Computed values

orthorhombic Ag2SiSe2S [Cmc21, #36], (1 0 0) face; r2SCAN+rVV10; semilocal ionization energy: 5.49 eV; electron affinity χ from a semilocal functional: 4.35 eV
orthorhombic perovskite SrPbO3, element: O; r2SCAN, initial state alone; mean O 1s core-electron binding energy (CEBE) neglecting final-state effects: 526.47 eV; site-to-site spread (max − min) of O 1s binding energies in the initial-state approximation: 0.01 eV